compound  symmetry  method  computed energy gap [eV]
HgGeMoBr<sub>6</sub>  No. 2  r²SCAN+rVV10  1.7